AlGa₈Ni₆ in R3̄, #148, point defect Zn(Ga) (6-fold site), substitution level 1/16 by GGA-PBEsol -> substitution energy 0.4 eV
β-NOTa in P2₁/c, #14, point defect Hf(Ta), substitution level 1/8 by MS2 (remark: doubtful: it includes the strain energy of another functional's geometry) -> substitution energy 0.0 eV